The (100) facet of tetragonal MgPt$_5$Al$_2$ (space group I4/mmm) (8.0 Å film) was studied in hybrid DFT (HSE06), where its work function equals 4.67 eV. The (10$\bar{1}$1) facet of hexagonal plutonium sesquioxide (8.5 Å film) was studied in DFT (r2SCAN) (remark: doubtful), where its work function equals 2.35 eV. The (110) facet of tetragonal Ti$_4$PdS$_8$ (space group I$\bar{4}$m2) (9.9 Å film) was studied in DFT-PBEsol, where its work function equals 5.43 eV. Within r2SCAN+SOC, the (001) surface of PtCu4 (space group I4/m) (3.7 Å film) is found to have a work function of 4.93 eV. Within HSE12s, the (110) facet of orthorhombic Fe$_3$Co$_2$Pt$_4$Ni (space group Pmm2) (6.4 Å film) is found to have a work function of 4.68 eV. Within vdW-DF2, a neutral Sn-on-S antisite defect (next to 2 Mo and 1 W) in a sheet of SnWMoS$_6$ (27-atom cell) (remark: doubtful) is found to have a work function of 5.37 eV. Within DFT-PBEsol, the (10$\bar{1}$0) facet of hexagonal Ni$_2$Cu$_3$Al$_3$ (space group P$\bar{6}$2m) (11.2 Å film) is found to have a work function of 4.67 eV. The (100) surface of Hf2CoSn (space group P21/m) (10.9 Å film) was studied in DFT-PBEsol, where its work function equals 4.29 eV. The (11$\bar{2}$0) facet of trigonal HfTiN (space group P3m1) (12.4 Å film) was studied in DFT (r2SCAN), where its work function equals 3.14 eV. The (110) surface of Sc3Zr (space group P4/mmm) (11.3 Å film) was studied in hybrid DFT (HSE06), where its work function equals 2.86 eV. The (110) facet of tetragonal Mg$_2$NiAg (space group P4/mmm) (15.2 Å film) was studied in DFT (r2SCAN), where its work function equals 4.00 eV. The (001) facet of orthorhombic Zr$_2$O (space group Pnnm) (9.6 Å film) was studied in DFT (r2SCAN), where its work function equals 3.20 eV. Within DFT (LDA), the (010) surface of Pt4Pd3 (space group Immm) (3.9 Å film) is found to have a work function of 5.66 eV. Within DFT-PBEsol, the (11$\bar{2}$0) facet of trigonal SrMgZn$_2$Si$_2$ (space group P$\bar{3}$m1) (8.4 Å film) (remark: doubtful) is found to have a work function of 3.39 eV. The (110) surface of RuPdP (space group F-43m) (7.8 Å film) was studied in optB88-vdW, where its work function equals 4.86 eV. Within DFT-PBEsol, the (001) facet of orthorhombic TaW$_5$Mo$_6$ (space group Immm) (6.7 Å film) is found to have a work function of 4.84 eV. The (001) facet of orthorhombic FeNi$_2$ (space group Cmcm) (3.5 Å film) was studied in DFT (r2SCAN), where its work function equals 4.69 eV. Within DFT (r2SCAN), a slab cut parallel to the (010) plane of TiPt$_2$ (about 8 Å thick) is found to have a work function of 4.54 eV. The (001) surface of Pt3Si (space group Pnma) (5.5 Å film) was studied in hybrid DFT (HSE06), where its work function equals 5.22 eV. The (10$\bar{1}$0) facet of trigonal La$_3$In$_2$Ge (space group P$\bar{3}$m1) (4.7 Å film) was studied in DFT-PBEsol, where its work function equals 3.36 eV. The (100) facet of tetragonal ScZrS (space group P4/nmm) (9.0 Å film) was studied in DFT (r2SCAN), where its work function equals 3.21 eV. Within DFT-PBEsol, the (110) facet of tetragonal Nb$_4$Ru$_5$Zn (space group P4/mmm) (8.9 Å film) is found to have a work function of 4.56 eV. The (101) facet of tetragonal Ag$_9$Cu (space group P4/m) (10.1 Å film) was studied in BEEF-vdW (remark: doubtful: the cell, or its vacuum, may be too small for this result), where its work function equals 4.28 eV. The (100) facet of tetragonal In$_5$N$_2$P$_2$Sb (space group I$\bar{4}$m2) (7.8 Å film) was studied in DFT-PBEsol, where its work function equals 4.18 eV. Within SG4, the (101) surface of Mg5Pd (space group P4/mmm) (12.4 Å film) is found to have a work function of 3.53 eV. The (001) facet of orthorhombic Sr$_3$AgIn (space group Cmcm) (11.3 Å film) was studied in GAM, where its work function equals 2.82 eV. The (10$\bar{1}$0) facet of trigonal NiAuIn$_2$ (space group P$\bar{3}$m1) (10.8 Å film) was studied in hybrid DFT (HSE06), where its work function equals 3.90 eV. Within DFT-PBEsol, the (11-20) surface of Au3Cu (space group R-3m) (5.7 Å film) is found to have a work function of 4.95 eV. A slab cut parallel to the (001) plane of Cu$_2$Al (about 11 Å thick, with In for the outermost Al) was studied in DFT (r2SCAN), where its work function equals 4.24 eV. The (101) surface of Hf5Fe4Cu (space group P4/mmm) (12.1 Å film) was studied in DFT-PBEsol, where its work function equals 4.00 eV. The (110) facet of tetragonal NbMo$_2$ (space group I4/mmm) (9.0 Å film) was studied in DFT-PBEsol, where its work function equals 4.50 eV. Within hybrid DFT (HSE06), the (110) facet of tetragonal MnRh$_2$Al$_3$ (space group P4/mmm) (8.3 Å film) (remark: doubtful) is found to have a work function of 4.84 eV.